First-principles data

CoRh(11$\bar{2}$0) slab [R$\bar{3}$m], 6.6 Å film by GGA-PBE => surface energy 2.18 J/m²
CoFe [R-3m], (11-20) surface, 7.4 Å film by GGA-PBEsol => surface energy 2.75 J/m²
K2ClBr [R-3m], (11-20) surface, 4.4 Å film by GGA-PBE => surface energy 0.21 J/m²
ordered Mg$_{0.5}$Zn$_{0.5}$Te(11$\bar{2}$0) slab [R3m], 6.6 Å film by CHGNet 0.3.0+D3(BJ) (machine-learned potential) => surface energy 0.34 J/m²
yttrium nickel borocarbide(100) slab [I4/mmm], 3.5 Å film by r²SCAN => surface energy 2.30 J/m²
ilmenite-type lithium metaniobate(0001) slab, 14.2 Å film by GGA-PBE (remark: doubtful: it includes the strain energy of another functional's geometry) => surface energy 0.32 J/m²
AuBi2 [Fm-3m], (111) surface, 12.3 Å film by r2SCAN+D4 (remark: doubtful: it includes the strain energy of another functional's geometry) => surface energy 0.61 J/m²
ordered In$_{0.4}$Ga$_{0.4}$Al$_{0.2}$P(11$\bar{2}$0) slab [R3m], 6.0 Å film by MACE-MPA-0 (machine-learned potential) => surface energy 0.63 J/m²
ordered Al$_{0.5}$Ga$_{0.5}$As(010) slab [Cm], 7.9 Å film by MACE-MPA-0 (machine-learned potential) => surface energy 0.55 J/m²
Al$_{3}$Cu$_{2}$(10$\bar{1}$1) slab [R$\bar{3}$m], 7.3 Å film by EAM (force field) => surface energy 1.31 J/m²
ordered PbTe$_{0.5}$S$_{0.5}$(11$\bar{2}$0) slab [R$\bar{3}$m], 4.4 Å film by optB88-vdW (remark: doubtful: it includes the strain energy of another functional's geometry) => surface energy 0.31 J/m²
AlPd$_{2}$(010) slab [Pnma], 8.2 Å film by SevenNet-0 (machine-learned potential) => surface energy 1.41 J/m²
iron monoaluminide(110) slab [Pm$\bar{3}$m], 10.2 Å film by DFT-LDA (remark: doubtful: it includes the strain energy of another functional's geometry) => surface energy 2.50 J/m²
CoNiSi4 [R-3m], (11-20) surface, 3.7 Å film by SevenNet-0 (machine-learned potential) => surface energy 1.07 J/m²
bcc Fe [Im-3m], (110) surface, 17.7 Å film by r²SCAN => surface energy 2.51 J/m² [experiment: Fe (bcc, Im-3m): mean surface energy = 2.1 J/m²]
Al$_{2}$NP(11$\bar{2}$0) slab [P3m1], 15.7 Å film by r2SCAN+D4 (remark: doubtful: it includes the strain energy of another functional's geometry) => surface energy 0.31 J/m²
CaH$_{4}$Mg(100) slab [P2$_{1}$/m], 11.5 Å film by MACE-MPA-0 (machine-learned potential) => surface energy 0.85 J/m²
LiNaSe(110) slab [F$\bar{4}$3m], 18.4 Å film by DFT-LDA (remark: doubtful: it includes the strain energy of another functional's geometry) => surface energy 0.52 J/m²
ordered ZnSe$_{0.5}$Te$_{0.5}$(11$\bar{2}$0) slab [R3m], 8.3 Å film by PET-OMat-S+D3(BJ) (machine-learned potential) => surface energy 0.44 J/m²
AgCuSn(001) slab [I4/mmm], 18.9 Å film by PET-MAD-S 1.6 (machine-learned potential) => surface energy 0.56 J/m²
wurtzite boron nitride(11$\bar{2}$0) slab, 6.4 Å film by DFT-LDA => surface energy 2.87 J/m²
Al$_{5}$As$_{4}$GaP$_{2}$(010) slab [Cm], 18.0 Å film by GGA-PBE => surface energy 0.80 J/m²
Ag2IBr [P4/nmm], (100) surface, 8.6 Å film by PBEsol+D3(BJ) (remark: doubtful: it includes the strain energy of another functional's geometry) => surface energy 0.33 J/m²
Al$_{3}$Co(111) slab [Pm$\bar{3}$m], 6.5 Å film by PET-OMat-S (machine-learned potential) => surface energy 0.89 J/m²
ordered ReSi$_{0.5}$Ge$_{0.5}$(100) slab [P2$_{1}$], 9.6 Å film by r²SCAN (remark: doubtful: it includes the strain energy of another functional's geometry) => surface energy 1.97 J/m²
AgPS$_{3}$(110) slab [C2/m], 11.3 Å film by GGA-PBE => surface energy 0.05 J/m²
CoTi(110) slab [Pm$\bar{3}$m], 10.4 Å film by MACE-MPA-0 (machine-learned potential) => surface energy 1.83 J/m²
CoNiGeSi [P21], (001) surface, 4.5 Å film by GGA-PBEsol => surface energy 1.39 J/m²
L10 FePt(110) slab [P4/mmm], 7.6 Å film by GGA-PBE (remark: doubtful: it includes the strain energy of another functional's geometry) => surface energy 2.16 J/m²
In$_{3}$Mg(100) slab [I4/mmm], 9.2 Å film by GGA-PBE => surface energy 0.45 J/m²
θ-tantalum(III) nitride(11$\bar{2}$0) slab, 8.8 Å film by SevenNet-0 (machine-learned potential) => surface energy 1.97 J/m²
TiTaN2 [P-3m1], (10-10) surface, 5.1 Å film by GGA-PBEsol (remark: doubtful: it includes the strain energy of another functional's geometry) => surface energy 2.08 J/m²